Simulation summary

formula  space group  case  method  remark  result
F$_2$NiPd  R-3m  (11-20) slab, 5.7 Å film  PBEsol  -  E$_{surf}$ 0.75 J m⁻²
CsHSe  R3m  (11-20) slab, 8.4 Å film  HLE17  -  calculated minimum direct energy gap 3.556 eV
CdMgSSe  P3m1  Sb atom occupying a S lattice site (site 3 of 3), 1 in 9  HSE12  -  calculated maximum gap around the Fermi energy 1.097 eV; calculated energy gap between occupied and unoccupied states 1.097 eV; total spin moment m$_s$ of the cell 1 Bohr magnetons; maximum site-projected spin moment 0.334 Bohr magnetons
SrTiSb2  R-3m  (11-20) surface, 8.2 Å film  WC  -  VBM depth below vacuum 3.43 eV
C$_4$TaTi$_4$  I4/m  neutral Ta vacancy, 36-atom cell  HSE06  -  density of states N(E) averaged over approximately E$_F$ ± 0.4 eV 0.266 states/eV per atom
MgFe2  P63/mmc  -  r2SCAN+rVV10  -  density of states N(E) averaged over approximately E$_F$ ± 0.4 eV 0.675 states/eV per atom; spin polarization around the Fermi energy -50.44 %; maximum site-projected spin moment 2.738 Bohr magnetons
CaMnSb$_2$  P4/nmm  (100) slab, 8.6 Å film  r²SCAN  not the ground state  net magnetic moment μ 0.81 μB/atom
isokite (CaFMgO$_4$P)  -  neutral F vacancy, 32-atom cell  r²SCAN  -  calculated maximum gap around the Fermi energy 3.565 eV; calculated energy gap between occupied and unoccupied states 1.532 eV
GeHfMo  P31m  -  HSE06  -  density of states N(E) averaged over approximately E$_F$ ± 0.4 eV 0.669 states/eV per atom
InY$_2$Zn  -  (110) thin film, about 8 Å thick, with Cd for the outermost In  LDA  -  WF 3.88 eV
Au6CuIn3  R-3  Pd substituting for Au (next to 5 Au, 1 Cu and 5 In), 1 in 24  vdW-DF-cx  doubtful: it includes the strain energy of another functional's geometry  ΔE$_{sub}$ -0.46 eV
CSc$_4$Se$_3$  Cmmm  vanadium atom occupying a Sc lattice site (12-fold site), 1 in 16  r²SCAN  -  lattice parameter a 7.562 Å; cell length b 10.62 Å; unit-cell parameter c 3.648 Å; average distance from the impurity site to its closest neighbour 2.187 Å; ΔV$_{atom}$/V$_{atom}$ -0.814 %
SV$_2$  P4/nmm  -  r2SCAN+D3(BJ)  -  lattice parameter a 3.063 Å; unit-cell parameter c 8.836 Å
GaIn$_2$PSb$_2$  I-4m2  (100) slab, 10.9 Å film  r²SCAN  -  VBM depth below vacuum 4.72 eV
Mo$_4$N$_5$Ta  Amm2  neutral Mo vacancy (site 4 of 4), 50-atom cell, from the pure elements  PBEsol  -  E$_f$ -0.17 eV
CrGaPd$_{14}$  P4/mmm  neutral Pd vacancy (site 1 of 5), 32-atom cell  HSE12  -  density of states N(E) averaged over approximately E$_F$ ± 0.4 eV 0.407 states/eV per atom; spin polarization around the Fermi energy 43.19 %; maximum site-projected spin moment 3.740 Bohr magnetons
FeIrTi$_2$  Fm-3m  (110) slab, 6.4 Å film  rMS-RPBEl  doubtful: it includes the strain energy of another functional's geometry  E$_{surf}$ 2.32 J m⁻²
CdCl2  R-3m  sheet, 2 layers  r2SCAN+D3(BJ)  -  average nearest-neighbor distance 2.643 Å; distance between the outermost atomic planes 8.782 Å; average spacing between adjacent layers 5.884 Å
Mg$_4$Sn$_3$Zn  P4/mmm  (110) slab, 11.3 Å film  HISS  doubtful: it includes the strain energy of another functional's geometry  E$_{surf}$ 0.60 J m⁻²
C$_3$LuN$_6$Sc  R3  -  HSE06  -  shear modulus (VRH average) 30.11 GPa; Hill Young's modulus E$_H$ 80.13 GPa; mixing energy relative to Lu$_2$C$_3$N$_6$ and Sc$_2$C$_3$N$_6$ in the R32 structure 0.832 meV atom⁻¹; polycrystalline Poisson's ratio ν (Hill average) 0.331; polycrystalline longitudinal elastic wave velocity v$_l$ 5.803 km/s; polycrystalline transverse sound velocity 2.918 km/s
ordered Zr$_{0.5}$Ti$_{2.5}$Sn  Pmm2  -  BEEF-vdW  -  average volume per atom 18.9 Å^3/atom
Sn2Si5C  Cm  -  PBEsol  without LO-TO splitting  top zone-centre optical mode 769 cm^-1
CNbTi$_2$  -  (100) thin film, about 10 Å thick (on the ordered crystal's own axes), with Hf for the outermost Ti  HSE12s  -  calculated E$_g$ 0.00 eV
VCo6Ge  P4/mmm  In substituting for Ge, 1 in 4  BEEF-vdW  doubtful  density of states N(E) averaged over approximately E$_F$ ± 0.4 eV 1.308 states/eV per atom; spin polarization around the Fermi energy -52.43 %; total spin moment m$_s$ of the cell 21.91 Bohr magnetons; maximum site-projected spin moment 1.380 Bohr magnetons
As$_4$CoP$_4$Rh$_3$  P1  -  PBEsol  doubtful  effective mass of electrons 0.36 m₀
Ag$_4$Br$_8$CdHg  Amm2  -  r²SCAN  -  effective mass of electrons 0.34 m₀
I$_5$La$_2$  P2$_1$/m  (110) slab, 7.7 Å film  SOGGA  -  VBM depth below vacuum 4.39 eV
AlBN$_2$  P-4m2  neutral N vacancy (next to 2 Al and 2 B), 32-atom cell  r²SCAN  doubtful  calculated maximum gap around the Fermi energy 1.839 eV
MgZr5ScSn  Amm2  -  HSE06  -  average volume per atom 22.5 Å^3/atom
PdRb2I6 (101)  I4/m  thickness t = 6.3 Å  HSE06  -  calculated minimum direct energy gap 1.328 eV
AsP  R-3m  nanosheet, 3 layers  vdW-DF3-opt2  -  density of states N(E) averaged over approximately E$_F$ ± 0.2 eV 0.130 states/eV per atom
MnFeNi2  R3m  (11-20) surface, 4.9 Å film  PBEsol  doubtful  E$_{surf}$ 2.83 J m⁻²